- PbSi5 (C2/m), -1.2% biaxial strain in the (001) plane: PET-OMAD-S (machine-learned potential) total energy per atom referenced to zero strain 2.847 meV per atom, avg. in-plane stress (+ = tension) -1.702 GPa
- SrMgTi2N4 (P4mm): DFT (r2SCAN) ρ 4.048 g/cm³, nearest-neighbor distance averaged over all atoms 1.994 angstrom, a 3.785 angstrom, cell parameter along the c axis 7.549 angstrom, ⟨dNN⟩ (Mg site, 5-fold coordination) 2.577 angstrom
- MgPbSn2Te4 (P2/m), +3% biaxial strain in the (001) plane: DFT (r2SCAN) softest optical mode frequency at q = 0 (negative if unstable) -45.63 1/cm
- CrB-type YGe (Cmcm): hybrid DFT (HSE06) softest optical mode frequency at q = 0 (negative if unstable) 110.6 1/cm
- ordered MgSe0.2Te0.8 (I-4m2): DFT-PBEsol (remark: without LO-TO splitting) maximum zone-center phonon frequency (no LO-TO splitting) 288 1/cm
- TaRu5Si4 (P4/mmm), at 2 GPa: PET-MAD-S 1.6 (machine-learned potential) (remark: without LO-TO splitting) maximum zone-center phonon frequency (no LO-TO splitting) 439 1/cm
- V3GaO8 (Cm): SevenNet-l3i5 (machine-learned potential) atomic volume 11.9 Å^3/atom
- HfZr2Co3Zn3In3 (Imm2), +0.5% biaxial strain in the (001) plane: PET-MAD-S 1.6 (machine-learned potential) softest optical mode frequency at q = 0 (negative if unstable) 51.52 1/cm